Calculated properties

We ran r²SCAN+rVV10 on rescaled r²SCAN geometries on S bound to a monovacancy in wolfram (space group No. 229) (remark: not checked against measurements) and found that its common logarithm of the vacancy content per matrix atom that puts half of the S in S–vacancy complexes at 100 °C is -99.2, its common logarithm of the vacancy content per matrix atom that puts half of the S in S–vacancy complexes at 400 °C is -55.5 and its common logarithm of the vacancy content per matrix atom that puts half of the S in S–vacancy complexes at 800 °C is -35.3. When S trapped at a vacancy of Al in IrAl (space group Pm-3m) is calculated with RPBE on rescaled r²SCAN geometries (remark: not checked against measurements; the real crystal is probably full of vacancies, unlike this ideal one; the small cell strains the interstitial, raising its energy), the common logarithm of the vacancy content per matrix atom that puts half of the S in S–vacancy complexes at 100 °C is -41.9, the common logarithm of the vacancy content per matrix atom that puts half of the S in S–vacancy complexes at 400 °C is -23.7 and the common logarithm of the vacancy content per matrix atom that puts half of the S in S–vacancy complexes at 800 °C is -15.3. When S bound to the Co vacancy in cobalt monoaluminide (space group No. 221) is calculated with RPBE on rescaled r²SCAN geometries (remark: not checked against measurements; run without spin, though r2SCAN would give the crystal moments; the small cell strains the interstitial, raising its energy), the common logarithm of the vacancy content per matrix atom that puts half of the S in S–vacancy complexes at 100 °C is -41.3, the common logarithm of the vacancy content per matrix atom that puts half of the S in S–vacancy complexes at 400 °C is -23.1 and the common logarithm of the vacancy content per matrix atom that puts half of the S in S–vacancy complexes at 800 °C is -14.6.